Calculated properties

MnSn2 intermetallic (space group I4/mcm) by PET-OMat-S (machine-learned potential) => enthalpy of formation -0.04 eV per atom; vs lab value: formation enthalpy -27.4 kJ/mol (tetragonal, 298 K)
GeSiO4 (space group P2) by SevenNet-l3i5+D3(BJ) (machine-learned potential) => enthalpy of formation -2.23 eV per atom
hafnium zirconium niobium nitride Hf2ZrNbN4 (space group Pmm2) by DFT (PBE) => enthalpy of formation -1.58 eV per atom
lanthanum copper titanium oxide LaCuTi2O6 (space group P4/mmm) by revPBE (remark: doubtful: it includes the strain energy of another functional's geometry) => enthalpy of formation -2.49 eV per atom
BaSrHf2O6 (space group Fm-3m) by PW91 => enthalpy of formation -3.59 eV per atom
c-HfO2 by DFT-LDA (remark: doubtful: it includes the strain energy of another functional's geometry) => enthalpy of formation -3.85 eV per atom; vs lab value: HfO2 (phase not stated): formation enthalpy -1118 kJ/mol (298 K)
Bi4PO4I (space group C2/m) by DFT (PBEsol) => enthalpy of formation -0.92 eV per atom
A15 Cr3Pt (space group Pm-3n), optimized from Pm-3n by AM05 (remark: doubtful: it includes the strain energy of another functional's geometry) => enthalpy of formation -0.02 eV per atom